Simulation summary

Compound  Symmetry  System  Functional  Result
CoNiSi2  -  (010) slab, ca. 12 Å thick, in the ordered crystal's own setting, outermost Co sites occupied by Ir  DFT-PBEsol  mean nearest-neighbour distance 2.268 Å; thickness d from the bottommost to the topmost atom 10.82 Å; first-neighbor distance from a substitutional site to the film's host atoms 2.268 Å
CHf6N5(100) surface  C2/m, monoclinic  13.5 Å thick film  DFT-r2SCAN  mean nearest-neighbour distance 2.208 Å; vertical distance between the film's topmost and bottommost nuclei 11.45 Å; minimum nearest-neighbour distance 2.099 Å
Al3Rh(111) surface  Pm-3m, cubic  13.3 Å thick film  DFT-PBEsol  mean nearest-neighbour distance 2.625 Å; vertical distance between the film's topmost and bottommost nuclei 11.36 Å; minimum nearest-neighbour distance 2.580 Å
FeNi(11-20) surface  R-3m, rhombohedral  6.2 Å thick film  DFT-PBEsol  mean nearest-neighbour distance 2.404 Å; vertical distance between the film's topmost and bottommost nuclei 4.913 Å; minimum nearest-neighbour distance 2.360 Å
HfS6Zr2(11-20) surface  P-3m1, trigonal  9.3 Å thick film  DFT (LDA)  mean nearest-neighbour distance 2.468 Å; vertical distance between the film's topmost and bottommost nuclei 8.577 Å; minimum nearest-neighbour distance 2.453 Å
rutile vanadium(IV) oxide(100) surface  P4_2/mnm, tetragonal  9.1 Å thick film  DFT-PBEsol  mean nearest-neighbour distance 1.825 Å; vertical distance between the film's topmost and bottommost nuclei 8.753 Å; minimum nearest-neighbour distance 1.743 Å
fergusonite yttrium orthoniobate(010) surface  -  16.4 Å thick film  DFT-PBEsol  mean nearest-neighbour distance 1.935 Å; vertical distance between the film's topmost and bottommost nuclei 15.55 Å; minimum nearest-neighbour distance 1.838 Å
CoRuSi2V2(100) surface  Pmn2_1, orthorhombic  7.4 Å thick film  DFT-PBE  mean nearest-neighbour distance 2.307 Å; vertical distance between the film's topmost and bottommost nuclei 6.300 Å; minimum nearest-neighbour distance 2.192 Å